Calculated properties

formula & symmetry & system & theory & remark & result \\
\hline
diamond cubic Si & Fd-3m & interstitial N next to interstitial N, in its lowest form at each charge & HSE06 & - & formation energy change ΔE_form of the defect in charge state 0 for a -1.5% hydrostatic change in cell volume 127 meV; formation energy change ΔE_form of the defect in charge state 0 for a +1.5% hydrostatic change in cell volume -121 meV; E_f(ε) − E_f(0) for charge state q = 0, biaxial strain ε = -2% in the (001) plane, most favorable orientation -193 meV; E_f(ε) − E_f(0) for charge state q = 0, biaxial strain ε = +2% in the (001) plane, most favorable orientation -402 meV; strain-induced shift in formation energy for the lowest-energy defect orientation, uniaxial stress along [110], -1% strain, q = 0 -82 meV; strain-induced shift in formation energy for the lowest-energy defect orientation, uniaxial stress along [110], +1% strain, q = 0 -156 meV \\
second transition state in the aqueous cleavage of the Si-C bond of Si(CH2SiH3)2F-CH2SiH3 (a cluster model of SiC or SiCO) by HF & - & 3 further explicit waters, etchant at 1 mol/L, associative path; at this point: Si-C breaks and 2 H transfers & B3LYP-D4/C-PCM & - & distance between the central Si and the leaving C 2.419 angstrom; magnitude of the unstable-mode frequency 859 cm⁻¹ \\
amorphous Ga2O3 (a-Ga2O3) & - & O atom (bonded to 3 Ga; 2.77 Å from the defect) (the higher in coupling of 2 such) at an O vacancy holding one H (charge +1; as H on metal; the missing O was bonded to 4 Ga; nearest metals Ga at 1.8 Å, Ga at 2.1 Å, Ga at 2.2 Å, Ga at 2.3 Å and Ga at 3.4 Å) & LAK on r2SCAN geometries & such values missed their lab check; a learned potential made the glass & ¹⁷O C_Q 5.12 MHz \\
amorphous InGaZnO4 quenched at 270 K/ps & - & O atom (bonded to 2 In and 2 Zn; to 3 In and 1 Zn without the defect; 3.96 Å from the defect) at an O vacancy holding two H (charge 0; as two H on metals; the missing O was bonded to 2 In and 1 Ga; nearest metals Ga at 1.8 Å, In at 2.3 Å, Zn at 2.8 Å, In at 2.9 Å and Zn at 3.5 Å) & HSE06 on r2SCAN geometries & such values missed their lab check; a learned potential made the glass; includes a lasting rearrangement of the glass & ¹⁷O C_Q -3.21 MHz \\